Calculated properties

At the vdW-DF-cx level, MoPt4 (I4/mmm) (remark: doubtful: it includes the strain energy of another functional's geometry) shows a ΔE_f of -0.2 eV/atom.
At the r²SCAN level, HfPd2Al (P6_3/mmc) shows a ΔE_f of -0.9 eV/atom.
At the PBEsol level, Sn2Cd6Se6TeS (Imm2) shows a ΔE_f of -0.4 eV/atom.
At the LDA level, AuInO2 (R-3m) (remark: doubtful: it includes the strain energy of another functional's geometry) shows a ΔE_f of -1.3 eV/atom.
At the optB88-vdW level, CoPtNi2Cu4 (I4mm) (remark: doubtful: it includes the strain energy of another functional's geometry) shows a ΔE_f of 0.1 eV/atom.
According to r2SCAN+D3(BJ), La2SeO5 (Aem2) has a ΔE_f of -2.8 eV/atom.
According to HSE06, Fe3As (P6_3/mmc) has a ΔE_f of -0.1 eV/atom.
According to r²SCAN, Ba5SSe4 (Immm) has a ΔE_f of -2.4 eV/atom.
According to PBEsol, P3Te2S2 (C2/m) has a ΔE_f of 0.2 eV/atom.
According to OFR2, ScAuSn (P-62m) has a ΔE_f of -0.6 eV/atom.
According to PBEsol, YCd4 (Pmma) has a ΔE_f of -0.2 eV/atom.
According to HSE06, CsCoS2 (R3m) has a ΔE_f of -0.7 eV/atom.
According to PBEsol, Li2CdGeSe2Te2 (Fmm2) has a ΔE_f of -0.6 eV/atom.
At the r²SCAN level, PbHfSe3 (Pm-3m) shows a ΔE_f of -0.9 eV/atom.
According to LDA, Zr2Ti2IrCu (P4/mmm) (remark: doubtful: it includes the strain energy of another functional's geometry) has a ΔE_f of -0.4 eV/atom.
According to PBEsol, Ta2RuSi2 (P4/mbm) has a ΔE_f of -0.6 eV/atom.